DFT results

C9H3DyO6 (space group P4_322) by r2SCAN+rVV10 → volume 19.1 Å³ per atom
LaBiCl6 (space group C2/m) by r2SCAN+rVV10 → volume 31.0 Å³ per atom
Pd6Cu5Al (space group Cmmm) by DFT (r2SCAN) → volume 13.3 Å³ per atom
KTl2NpF8 (space group I-4m2) by DFT (r2SCAN) → volume 18.3 Å³ per atom